DFT results

When the band of the Si-O stretch of OH bonded to Si (the higher in wavenumber of 2 such; one mode per cell) at the reacting site before the step Hf-O-H* + SiMe3(NMe2) → Hf-O-SiMe3* + HNMe2 (earlier: HfCl4 binds at O-H and loses Cl as HCl, then H2O replaces the grafted group's Cl with OH, releasing HCl (three times)) on α-cristobalite SiO₂(101) slab bearing 4.9 single silanols (≡Si-OH) per square nanometer of surface (1.6 nm² cell) is calculated with DFT-PBEsol, the mean length of the stretching bonds is 1.625 Å.
When the band of the antisymmetric N-H stretch of weakly hydrogen-bonded NH2 bonded to two Hf (2 modes per cell) at the reacting site after the step N-H* + HfCl4 → N-HfCl3* + HCl on aminated monoclinic HfO2(001), with 3.8 bridging NH2 and 3.8 bridging OH per nm² (1.1 nm² cell) is calculated with DFT-PBEsol (remark: the product may have lower forms), the mean length of the stretching bonds is 1.027 Å.
We ran rev-vdW-DF2 on the band of the symmetric N-H stretch of weakly hydrogen-bonded NH2 bonded to Hf and Si (one mode per cell) at the reacting site after the step N-H* + HfCl4 → N-HfCl3* + HCl on NH₂/NH-terminated β-Si₃N₄(0001) (6.0 NH₂ nm⁻², 6.0 NH nm⁻²) (1.5 nm² cell) (remark: the product may have lower forms) and found that its mean length of the stretching bonds is 1.024 Å.